Computed values

At the r2SCAN molecular dynamics level, one impact of a neutral 6.8 eV Xe atom on bare Pt(111) surface (incident axis tilted 45° from the surface normal, two top-layer Pt atoms 1.40 and 1.12 Å off axis, slab T = 0 K, depth from the top host atom (+ below, − above)) (remark: one trajectory, not a mean) shows a potential energy gain after 1.3 fs of -0.06 eV, a potential energy gain after 24 fs of -0.10 eV, a potential energy gain after 44.4 fs of -0.11 eV, a potential energy gain after 64.8 fs of 0.02 eV, a potential energy gain after 85.7 fs of 0.51 eV and a potential energy gain after 107.9 fs of 1.67 eV.
According to rev-vdW-DF2, a vanadium-for-molybdenum substitution paired with an adjacent hydrogen adatom in free-standing 2H-phase monolayer MoS2 (remark: not checked against measurements) has a formation energy when neutral (from bcc V, H2 gas and bcc Mo) of 0.39 eV.
At the optB88-vdW//rev-vdW-DF2 level, cyclo[C(C(C)(CH))CHCHC(CH2)CHCH]* + O* → cyclo[C(C(C)2)CHCHC(CH2)CHCH]* + OH* on Ru(0001) (remark: not checked against measurements) shows a surface reaction energy ΔE, each adsorbate in its own cell of 0.65 eV.
According to a mean-field microkinetic model on rev-vdW-DF2 (worse than guessing on published processes), Al3Ti thermal ALD (TiBr4/purge/AlH3(N(CH3)3)/purge) on Al-terminated Al3Ti(110) (doses: 10 Pa for 2 s then 100 Pa for 10 s, with 5 s purges) (remark: this model missed its lab check; some by-products' volatility is assumed; saturation is unsure, as dense layers rebuild the surface; the cycles deposit an excess of the co-reactant's metal; the amount may depend on the film's assumed reach; the co-reactant alone keeps depositing its own metal) has a net growth per cycle (GPC) of Al at 400 °C of 100000 atoms/nm² and a net growth per cycle (GPC) of Ti at 400 °C of 0.00 atoms/nm².
According to r2SCAN + transition-state theory, hydrogen interstitial defect in a-In-Ga-O, In/Ga = 1/2 (sample-averaged) (remark: a learned potential made the glass; the activation energy is too high, to judge by measurements) has an E_a of defect diffusion in charge state +1, 100–400 °C of 1.29 eV.
According to PBE0-D3(BJ)//ωB97X-D3(BJ), the gas-phase oxygen transfer PtCl2(CO) + N2O → PtOCl2(CO) + N2 (remark: the same calculation in ωB97M-V missed its lab check on activation energies; strong spin-orbit coupling is left out) has a relative enthalpy of the triplet transition state for step 2 of 2 at 298 K (separated reactants = 0) of 180.9 kJ/mol.
According to CCSD(T) with measured sublimation enthalpies and rev-vdW-DF2's formation energy of the solid, Ni(CH2CHCH2)2(g) + 2 SiH2I2(g) → NiSi2(s) + 3 C2H2(g) + 4 H2(g) + 2 I2(g) has an enthalpy of reaction at 298 K of 6.74 eV.
According to rev-vdW-DF2, Ge in place of one Si atom in the top plane of the Ru/Si-terminated CsCl-type RuSi(110) surface (remark: this method missed its lab check on pure metals) has a Ge-for-Si substitution energy vs. solid germanium and silicon of 0.05 eV and a segregation energy E_seg with respect to the same type of site at a depth of 4.2 Å (negative if this site is favoured) of -0.85 eV.
At the HSE06 on r2SCAN geometries level, an O atom (bonded to 3 Ga; 3.12 Å from the defect) at an O vacancy holding one H (charge +1; as H on metal; the missing O was bonded to 3 Ga; nearest metals Ga at 1.8 Å, Ga at 2.0 Å, Ga at 2.9 Å, Ga at 3.0 Å and Ga at 3.4 Å) in Ga2O3 with an amorphous structure (remark: such values missed their lab check; a learned potential made the glass) shows a nuclear quadrupole coupling constant C_Q of ¹⁷O of 6.41 MHz.
At the HSE06 hybrid DFT level, an O vacancy near the interface of amorphous SiO2 on amorphous InGaZnO4 (1.2 Å into the amorphous InGaZnO4 from interface 2, total charge +1, reaction: H in the O vacancy → the vacancy + H on a nearby anion) (remark: one path at one site in one model; not checked against measurements) shows an E_a (forward) of 0.95 eV.
At the r2SCAN ΔSCF on r2SCAN+rVV10 geometries level, an O atom (in C4H10AlO4; bonded to C and O; accepting an H bond from O) of the adsorbed product of the step O-AlMe(OiPr)* + O3 → O-Al(OiPr)(OOOMe)* (earlier: AlMe2(OiPr) monomer binds at O-H and loses Me as CH4) on OH-terminated α-cristobalite SiO2(101) bearing 4.9 single Si–OH groups per square nanometer (coverage 0.61 × 10¹⁴ cm⁻²) (remark: its lab check passed, but had no case like this; the product may have lower forms; less sure, as electrons probably drifted into a level that the hole pulls down) shows a binding energy E_b of the oxygen 1s level with respect to the vacuum level of the surface without adsorbates (calibrated to one measured line) of 539.64 eV, an O 1s relative binding energy (substrate line set to zero) of 1.67 eV and an O 1s core-level shift from the substrate line (final-state part only) of -0.67 eV.
According to r2SCAN + transition-state theory with r2SCAN vibrations, a Mo interstitial in Al5Mo [R-3c] (remark: this method missed its lab check on diffusion in compounds; its lowest form is Mo on Al's site plus Al interstitial; a lower path may exist) has a log10(D_defect,c / cm² s⁻¹) at 300 °C of -11.9.
According to LC-ωPBE-D3(BJ)/SMD//B3LYP-D4 with no outer waters, the aqueous half-reaction [MoF(OH)4(H2O)]⁻ + H⁺ + e⁻ ⇌ [MoF(OH)3(H2O)2]⁻ (remark: the same calculation in ωB97M-V/SMD missed its lab check; the method's mean absolute error on like measurements is 0.44 V) has a standard electrode potential relative to the standard hydrogen electrode (SHE) of -0.45 V.
At the HSE06 on r2SCAN geometries level, a Zn atom (bonded to 4 O at 1.94 to 2.02 Å) (the higher in coupling of 2 such) in low-density a-InGaZnO4 (ρ = 5.53 g/cm³) (pristine structure from quench run 7) (remark: such values missed their lab check; a learned potential made the glass) shows a nuclear quadrupole coupling constant C_Q of ⁶⁷Zn of 23.1 MHz.
At the r2SCAN+rVV10//rev-vdW-DF2 level, N(CH3)2 adsorbed on Si-terminated NbSi2(10-12) (remark: the same calculation in rev-vdW-DF2 missed its lab check) shows a ΔE_f (vs. CH4(g), NH3(g), H2(g)) of 0.69 eV.
At the scalar-relativistic r2SCAN level, an isolated Ga⁰–Cs⁰ atom pair (positive sign corresponds to δ+ on Cs, lowest electronic state obtained) shows a dipole moment at R = 0.7 Å of 1.54 D, a dipole moment at R = 0.8 Å of 1.66 D, a dipole moment at R = 0.9 Å of 2.54 D, a dipole moment at R = 1 Å of 3.56 D, a dipole moment at R = 1.1 Å of 4.35 D and a dipole moment at R = 1.2 Å of 4.93 D.